First-principles data

* cubic K2TlSb in Fm-3m, temperature: 300, bands: hse06, doping: 19: Boltzmann transport at a constant relaxation time (r²SCAN's bands fitted to HSE06's, with spin-orbit coupling) thermopower at n = 10¹⁹ cm⁻³ and T = 300 K within the constant scattering time approximation -179 μV/K, conductivity mass of electrons (n = 10¹⁹ cm⁻³, T = 300 K) 0.13 m_0, n-type complexity factor Nv*K* at room temperature and n = 10¹⁹ cm⁻³ 4.6, maximum n-type power factor at room temperature (τ = 10 fs) 7.1 μW/(cm K²), best-axis power factor S²σ at optimal electron doping at room temperature for a relaxation time of 10 fs 7.1 μW/(cm K²), n-type PF_best/PF_worst at room temperature and the optimal doping for the best axis 1.0